First-principles data

Q: What does DFT (r2SCAN) give for a defect pair of a substitutional boron impurity at the silicon site and a substitutional carbon impurity at the nitrogen site in β-Si<sub>3</sub>N<sub>4</sub> (charge state +1, C1 symmetry)?
A: The mean separation of the defect's boron atom from 3 neighbouring nitrogen atoms is 1.490 Å, the C-N bond distance at the defect site is 1.562 Å and the total magnetic moment (spin contribution) is 1 μB.

Task: estimate the DFT (r2SCAN) result for a defect pair of a substitutional boron impurity at the gallium site and a substitutional fluorine impurity at the nitrogen site in wurtzite GaN (q = +2, point group Cs).
Answer: mean separation of the defect's boron atom from 3 neighbouring nitrogen atoms 1.527 Å, mean separation of the defect's fluorine atom from 3 neighbouring gallium atoms 2.094 Å and total magnetic moment (spin contribution) 0 μB